Simulation summary

ωB97X-D3(BJ) run on gas-phase protonolysis TS for Zn(C2H5)2 + HI → Zn(C2H5)I + C2H6, on the singlet potential energy surface finished: H-C distance (forming bond) = 1.67 Å, H-C Mayer bond order (forming bond) = 0.17
optB88-vdW//r2SCAN+rVV10 run on amorphous SiO2 with 4.1×10¹⁴ OH/cm², WCl5 adsorbed on a full inhibitor layer of acetic acid (bound by AcOH + OH* → C2H3O2* + H2O; 3.4 per nm²), less one molecule per cell,, cell footprint 1.45 nm² (remark: not checked against measurements; one patch of a glass that a learned potential made; the slab has a lower form) finished: molecular adsorption energy (negative if bound) = -1.29 eV
hybrid DFT (HSE06) run on monoclinic HfO2 (P21/c), Si on Hf's site next to interstitial O, in its lowest form at each charge (remark: not checked against measurements) finished: relaxation volume (charge -2, Fermi level at the valence band top) = -2.3 Å³, relaxation volume (charge -2, Fermi level at the conduction band bottom) = -2.4 Å³, slope of the formation energy with tensile biaxial strain in the (001) plane (charge -2, Fermi level at the valence band top) = 16 meV/%, slope of the formation energy with tensile strain under uniaxial stress along [100] (charge -2, Fermi level at the valence band top) = -23 meV/%
r2SCAN-D4//ωB97X-D3(BJ) run on the gas-phase dissociative ionization e⁻ + cyclohexene → C6H9 (SMILES [CH]1C=CCCC1) + H⁺ + 2 e⁻ finished: thermochemical threshold energy at 0 K = 16.85 eV
DFT (LDA) run on antipolar orthorhombic Pbca Hf0.5Zr0.5O2 with cation fractions of 9.38% aluminum and 9.38% phosphorus, zero pressure, one Hf13Zr13Al3P3O64 SQS (remark: not checked against measurements) finished: energy relative to the monoclinic phase = 140.6 meV per formula unit
rev-vdW-DF2 run on the reaction IrF* → Ir* + F* on Ir(111) precovered with 3.9 C per nm², 1.03 nm² cell (remark: this method puts whole depositions too far uphill; the search may have missed a lower arrangement of the layer) finished: reaction energy (each species adsorbed separately) = 1.37 eV
DFT (PBEsol) run on CoSi (P213), antisite disorder, long-range order parameter 0.50, where 1 is ordered and 0 random, begun with parallel moments (remark: the lattice partly rebuilt itself on relaxing; a cell changed shape, which a film might not allow; not fully relaxed) finished: density = 6.42 g/cm³, volume change from the perfect crystal with as many sites (uncertain by 0.5 points or more) = 6.7 %
r2SCAN+rVV10 run on isolated TiO2(112) slab of 6 cation layers cleaved from bulk anatase (I41/amd), in-plane lattice: relaxed, reference area: as cut, surfaces: bare (remark: not checked against measurements) finished: surface energy (mean of both faces) = 1.17 J/m², magnitude of the difference between its faces' vacuum levels = 0.00 eV
DFT (r2SCAN) run on amorphous In-Ga-Zn-O (In:Ga:Zn = 1:3:6), Ga atom (with a share of the trapped electrons; neighbours O at 1.88, 1.88 and 1.91 Å; nearest metal Ga at 2.53 Å; 1.62 Å from the defect) at an O vacancy (charge 0; the missing O was bonded to 1 In, 2 Ga and 1 Zn; nearest metals Ga at 1.6 Å, Ga at 1.7 Å, Zn at 1.8 Å, In at 2.8 Å and Ga at 3.2 Å) (remark: not checked against measurements; a learned potential made the glass; with the core hole its sign may differ) finished: initial-state Ga 1s binding-energy shift (relative to its element's mean in the defect-free film) = 0.59 eV, initial-state Ga 1s binding-energy shift (relative to the same atom without the defect) = 0.16 eV
B2GP-PLYP-D3(BJ)//ωB97X-D3(BJ) run on dissociative electron capture by gaseous AlOI to give AlI + O⁻ (remark: not checked against measurements) finished: thermochemical threshold energy at 0 K = 3.11 eV
ωB97M(2)//PBE0-D3(BJ) run on gas-phase reaction cyclo[C(CH3)(SiI3)CHCHCHCH] → cyclo[C(CH2)CHCHCHCH] + SiHI3 (remark: the same calculation in ωB97M-V missed its lab check on main-group barriers) finished: activation enthalpy at 298 K (one step) = 330.3 kJ/mol
a collision-limit estimate on ωB97M-V//PBE0-D3(BJ) run on gas-phase reaction [Y(OEt)3]2 → 2 Y(OEt)3 (remark: not checked against measurements) finished: log10 of an upper bound on the high-pressure rate constant in s⁻¹ (200 °C) = -6.8, log10 of an upper bound on the high-pressure rate constant in s⁻¹ (300 °C) = -1.5, log10 of an upper bound on the high-pressure rate constant in s⁻¹ (400 °C) = 2.2
B2GP-PLYP-D3(BJ)//ωB97X-D3(BJ) run on the gas-phase dissociative electron attachment e⁻ + SnH(NH2)3 → Sn(NH2)3⁻ + H (remark: not checked against measurements) finished: thermochemical threshold energy at 0 K = 0.88 eV
DD-r2SCAN run on gallium(III) nitride (GaN), Ir in an interstitial position (Ir_i), spin state with total moment 0 μB for defect charge +1 and 1 μB for defect charge 0 (remark: a lower electronic state was found; such values missed their lab check) finished: vertical emission energy if radiative (electron capture at charge +1) = 0.42 eV, vertical photoionization energy (electron release from charge 0) = 2.60 eV, vertical emission energy if radiative (hole capture at charge 0) = 1.09 eV, vertical photoionization energy (hole release from charge +1) = 3.27 eV
transition-state theory on r2SCAN+rVV10 run on a-Si3N4 (4.3 NH2/nm², 4.3 NH/nm²) after the reaction N-H* + MoO2Br2 → N-MoO2Br* + HBr, reaction MoO2Br* + H2 → MoHO2* + HBr, 1.16 nm² slab cell, gas phase at 10 Pa (remark: not checked against measurements; its edge-sharing tetrahedra may be unusually reactive; one patch of a glass that a learned potential made; the precursor's own reaction is doubtful; the slab has a lower form) finished: Arrhenius activation energy of the reaction from the adsorbed state (250 °C) = 1.16 eV, log10 of the prefactor of the reaction from the adsorbed state in s⁻¹ (250 °C) = 9.9, log10 of the rate constant of the reaction from the adsorbed state in s⁻¹ (250 °C) = -1.3, log10 of the reaction probability per collision (250 °C) = -14.2
DFT (r2SCAN) run on a-InGaO (In:Ga = 1:1), In atom (bonded to 5 O; 3.96 Å from the defect) at interstitial H (charge -1; as a hydroxyl; nearest metals Ga at 2.6 Å, In at 2.6 Å, In at 2.6 Å, In at 2.7 Å and In at 3.2 Å) (remark: such values missed their lab check, which had only other elements; a learned potential made the glass; it may ionize in a larger cell; metals trap two of the electrons, and in HSE06 such forms are almost never as stable as charge +1) finished: quadrupole coupling C_Q of ¹¹⁵In = 441 MHz, field-gradient asymmetry η = 0.37